{"compound": "Pt₃Nb", "space_group": "Pmmn, orthorhombic", "system": "(100) face, 4.6-Å-thick slab", "method": "DFT (LDA)", "vacuum work function [eV]": 5.63}